Computed values

DFT-r2SCAN predicts that the (11-20) face of YGaN2 [#156] (3.5 Å slab) has an ionization potential of 3.73 eV.

DFT-HSE06 gives the (101) face of MgZrN2 [#141] (16.0 Å slab) an ionization potential of 4.76 eV.

r²SCAN+rVV10 predicts that the (100) face of Ra2ZrO4 [#139] (10.5 Å slab) has an ionization potential of 3.62 eV.

BEEF-vdW gives the (100) face of NaAcPb2S4 [#139] (5.9 Å slab) an ionization potential of 4.68 eV.

DFT-HSE06 predicts that the (010) face of InAl3Sb4 [#8] (6.6 Å slab) has an ionization potential of 5.23 eV.

DFT-HSE06 gives the (100) face of PtSnS [#29] (15.3 Å slab) an ionization potential of 4.95 eV.

WC predicts that the (110) face of B2NP [#26] (10.0 Å slab) has an ionization potential of 5.17 eV.

DFT-HSE06 predicts that the (010) face of CdZn3Te4 [#8] (4.4 Å slab) has an ionization potential of 5.91 eV.

HISS gives a sheet of SiSe [Cmc21] (1 layer) an ionization potential of 5.57 eV.

DFT-HSE06 predicts that a sheet of CoTeI [C2/m] (1 layer) has an ionization potential of 5.39 eV.

HISS predicts that the (010) face of Sc3Ga2N5 [#71] (4.4 Å slab) has an ionization potential of 4.92 eV.

DFT-r2SCAN gives the (010) face of Cd2HgTe3 [#44] (6.9 Å slab) an ionization potential of 5.22 eV.

DFT-r2SCAN predicts that the (110) face of CsBaIrH6 [#216] (11.7 Å slab) has an ionization potential of 4.16 eV.

DFT-HSE06 predicts that the (100) face of Li2Ba2ThS5 [#12] (12.0 Å slab) has an ionization potential of 5.37 eV.

MS1 gives substitutional Sb on the Se site in a sheet of Ga4TeSeS2 (on 1 of 4 sublattice sites) (remark: doubtful) an ionization potential of 5.50 eV.

DFT-r2SCAN predicts that the (10-10) surface of Sr2MgS3 [P-3m1] (7.0 Å film) has an ionization potential of 4.91 eV.